Computed values

r2SCAN molecular dynamics gives one impact of a neutral 50 eV Ar atom on amorphous SiO<sub>2</sub> with 4.1 Si-CH<sub>3</sub> per nm² (incident along the normal, on a line that passes 0.98 Å from H 1.2 Å above the top and 1.54 Å from H 1.4 Å above the top, slab at 0 K, at the moment of the greatest force on the projectile) (remark: the slab is thin for this impact; one trajectory, not a mean; a learned potential made the glass) a depth of the projectile (below the host's highest atom, negative above it) of 0.39 Å. r2SCAN molecular dynamics gives one impact of a neutral 25 eV Xe atom on F-terminated Si(100)-(2×1) (one F per dimer atom) (along the normal, straight-in line passing 1.31 Å from Si (z = −2.5 Å) and 0.63 Å from Si (z = −3.9 Å), z from the top, slab at 0 K, depth convention positive below the host's highest atom) (remark: one trajectory, not a mean) a depth of the projectile (at 675.1 fs) of 1.81 Å. r2SCAN molecular dynamics gives one impact of a neutral 50 eV Ar atom on fluorinated (-111)-oriented surface of monoclinic-phase HfO<sub>2</sub> with fluorine at 18.3 atoms per square nanometre (incident along the surface normal, path 1.88 Å from F at 1.8 Å above the top and 1.18 Å from F at 1.2 Å above the top, substrate at 0 K, depths relative to the highest host atom, positive downward) (remark: one trajectory, not a mean) a depth of the projectile (at 30.8 fs) of -0.52 Å, a depth of the projectile (at 151.4 fs) of 0.81 Å, a depth of the projectile (at 271.1 fs) of -1.42 Å, a depth of the projectile (at 325.1 fs) of -2.82 Å and a depth of the projectile (at 397.1 fs) of -4.80 Å.